compound, space group, functional, "energy of mixing ΔE_mix (reference states: CsO₄Br and CsO₄I, both in space group I41/amd) [meV per atom]"
Cs₂O₈IBr, I4̄m2, GGA-PBEsol, 1.025